[HSE03] AgIn₈ intermetallic in I4/mmm, (101) facet, film thickness 8.2 Å (remark: doubtful): density of states within about 0.2 eV of the Fermi level = 0.281 states/eV per atom
[HISS+SOC] Sn₃AsTe₂(001) surface in C2/m, film thickness 6.6 Å: density of states within about 0.2 eV of the Fermi level = 0.301 states/eV per atom
[r2SCAN] Sr₄In₂Ga intermetallic in R-3m: density of states within about 0.2 eV of the Fermi level = 0.880 states/eV per atom
[HSE06] TaCu₅ intermetallic, film with its surfaces parallel to the (101) planes, film thickness ca. 10 Å, Miller indices {301} in the underlying tetragonal lattice, Rh substitution at the outermost Cu positions: density of states within about 0.2 eV of the Fermi level = 0.453 states/eV per atom
[LDA] AgAl₃ intermetallic in Pmmn: density of states within about 0.2 eV of the Fermi level = 0.300 states/eV per atom
[r2SCAN] WMoGe2Si2 in Amm2: density of states within about 0.2 eV of the Fermi level = 0.094 states/eV per atom
[SCAN+rVV10] Hf2TaS4Se2 in C2/m, sheet, 1 layer: density of states within about 0.2 eV of the Fermi level = 0.334 states/eV per atom
[vdW-DF2] W₂Co₃Pt₄ intermetallic in C2/m: density of states within about 0.2 eV of the Fermi level = 0.875 states/eV per atom, spin polarisation near the Fermi level = -39.69 %, largest spin moment on one atom = 1.009 μB
[HISS] MnNi₅Zn₆ intermetallic in Immm, (001) facet, film thickness 11.3 Å: density of states within about 0.2 eV of the Fermi level = 0.259 states/eV per atom, spin polarisation near the Fermi level = -7.09 %, largest spin moment on one atom = 4.161 μB
[PBEsol] Sr₂Ir₂CuSi₃ (strontium iridium copper silicide) in Amm2, (010) facet, film thickness 8.4 Å: density of states within about 0.2 eV of the Fermi level = 0.661 states/eV per atom
[r2SCAN] TaCoNiSi₃ (tantalum cobalt nickel silicide) in R3m: density of states within about 0.2 eV of the Fermi level = 0.169 states/eV per atom
[vdW-DF2] TaNb2W2Si10 in Fmmm, (001) surface, 11.4 Å film: density of states within about 0.2 eV of the Fermi level = 0.536 states/eV per atom